[MACE-MPA-0+D3(BJ) (machine-learned potential)] cubic ordered AlSb0.25P0.75 [P-43m], -1% uniaxial strain along [001]: V/N = 21.9 Å^3/atom
[DFT (PBE)] Al6SiGe [P-6m2], +3% uniaxial strain along [1-100]: V/N = 16.8 Å^3/atom
[DFT (PBE)] trigonal PdCo7Fe2 [P3m1]: V/N = 11.6 Å^3/atom
[DFT (PBE)] Fe2MnPt3Ni2 [Pmmm] (remark: not the ground state; doubtful: it includes the strain energy of another functional's geometry): formation energy per atom = -0.20 eV/atom
[DFT (PBE)] trigonal ordered Al0.5Ga0.5As [P3m1], on the lattice of AlGaP2: mean NN distance = 2.383 Å, average As-site bond length (4 nearest neighbors) = 2.384 Å
[DFT (PBEsol)] rhombohedral ordered Sc0.5In0.5N [R-3m], -1.5% uniaxial strain along [0001]: ⟨ε_⊥⟩ = 0.321 %
[DFT (PBEsol)] NbMoN2 [P-6m2], at 5 GPa: V/N = 10.0 Å^3/atom
[EAM (force field)] FeCu3 [P4/mmm], +2.4% biaxial strain in the (001) plane, other dimensions held (remark: doubtful): strain energy E_s = 10.49 meV per atom, average in-plane stress (tensile positive) = 5.448 GPa
[DFT (PBEsol)] Ga2Al3P2As3 [Imm2]: V/N = 21.8 Å^3/atom
[PBEsol+U] tetragonal VCoSr2O6 [P4/mmm]: net magnetic moment μ = 0.20 μB per atom
[DFT (PBEsol)] tetragonal Ni2BaPAs [I4mm]: mass density = 6.418 g/cm^3, mean NN distance = 2.473 Å, lattice parameter along the a axis = 3.963 Å, unit cell dimension c = 11.88 Å, average Ni-site bond length (4 nearest neighbors) = 2.279 Å
[PBE+U] cubic CrLi4F7 [F-43m]: V/N = 12.2 Å^3/atom